Within rev-vdW-DF2, AlB3N4 (space group Imm2) (at 3 GPa) is found to have a unit cell dimension a of 2.641 Å, a lattice parameter b of 11.91 Å, a c of 4.715 Å, a ρ of 2.586 g/cm³ and a mean nearest-neighbour distance of 1.501 Å.
A sheet of MoSnS2Se2 was studied in DFT (PBEsol), where its WF equals 5.4 eV.
Zr3Sc5Si8 (zirconium scandium silicide) (space group #5) was studied in SevenNet-0 (machine-learned potential), where its heat of formation equals -0.9 eV/atom.
Cd2ZnTe3 (cadmium zinc telluride) (space group #119) was studied in PET-OMAD-S+D3(BJ) (machine-learned potential) (remark: without LO-TO splitting), where its highest optical phonon frequency at Γ equals 187 1/cm.
Within DFT (PBEsol), ceria (CeO2) (space group #225) is found to have a lowest ω_opt(Γ) (< 0 if imaginary) of 279.8 1/cm, a mean electronic dielectric constant ε∞ of 7.821, a mean long-wavelength refractive index of 2.796 and a birefringence Δn (ne − no) of 0.000. When CeO2 (Fm-3m) is measured, the electronic permittivity is 5.31 (fluorite) and the refractive index is 2.1 (fluorite, visible).
Within PET-OMAD-S+D3(BJ) (machine-learned potential), ClPZr (space group #156) is found to have a c44 of 12.74 GPa and a VRH Poisson's ratio of 0.235.
Within r2SCAN+D3(BJ), a sheet of Ga6Te3Se2S (remark: doubtful) is found to have an E_vac − E_VBM of 5.8 eV.
Within DFT (PBE), Co3PtSi4 (cobalt platinum silicide) (space group #146) is found to have a density of states within about 0.2 eV of the Fermi energy of 0.441 states/eV per atom.
Within DFT (PBEsol), AlBN2 (space group Cm) is found to have an atomic volume of 9 Å³ per atom.
SrCeO3 (space group P3m1) (+2.4% biaxial strain in the (0001) plane, other dimensions held) was studied in DFT (PBE), where its E(ε) − E(0) equals 14.28 meV atom⁻¹ and its average of the two in-plane principal stresses (tension taken as positive) equals 6.098 GPa.
Within MACE-MPA-0 (machine-learned potential), gallium arsenide (space group #194) is found to have a heat of formation of 0.0 eV/atom. As measured, GaAs (F-43m) has a formation enthalpy of -71 kJ/mol (298 K).
Within PET-OMat-S (machine-learned potential), orthorhombic nickel monosilicide (space group #62) (-2% uniaxial strain along [001]) is found to have an E(ε) − E(0) of 1.151 meV atom⁻¹ and a uniaxial stress σ (positive in tension) of -1.612 GPa.
Within DFT (PBE), strontium aluminum tantalate (space group #123) (+1.2% shear strain between [001] and [100]) (remark: doubtful) is found to have an effective mass of electrons of 0.42 m_0.
Within revPBE, thallium chloride (space group #225) (+1.5% shear strain between [110] and [001]) is found to have a theoretical minimum direct band gap of 2.946 eV. Measurements on unstrained TlCl (Pm-3m) find a smallest direct gap of 3.42 eV.
Ni2Al intermetallic (space group #164) (+3% uniaxial strain along [11-20]) was studied in EAM (force field), where its E(ε) − E(0) equals 4.700 meV atom⁻¹ and its uniaxial stress σ (positive in tension) equals 4.716 GPa.
Within DFT (PBEsol), tetragonal NbRu (+2.4% uniaxial strain along [110], other dimensions held) (remark: doubtful) is found to have an E(ε) − E(0) of 8.138 meV atom⁻¹.